Task: estimate the r2SCAN + spin-orbit coupling result for RbInBiH (space group R3m).
Answer: r2SCAN gap with the coupling 0.00 eV